## B20 manganese monosilicide
rev-vdW-DF2 results
energy of formation: -0.46 eV per atom
experiment: formation enthalpy = -58.8 kJ/mol (298 K)

## SnGe₃SeTe₃ in Cm, monoclinic, ε_biax = +1% in the (001) plane
SevenNet-0 (machine-learned potential) results
volume: 28.9 Å³ per atom

## LaY in R3m, rhombohedral, -1.5% (0001) biaxial strain, out-of-plane dimension fixed
LDA results
density of states within about 0.2 eV of the Fermi level: 1.335 states/eV per atom
energy relative to the unstrained cell: 4.154 meV/atom
mean in-plane stress, positive in tension: -1.475 GPa

## EuClI in Pnma, orthorhombic
PBE+U results
net moment: 2.33 μB per atom